Calculated properties

At the HSE06@PBE level, BaSrHf2O6 (P4/mmm, tetragonal) shows a theoretical bandgap energy of 5.47 eV.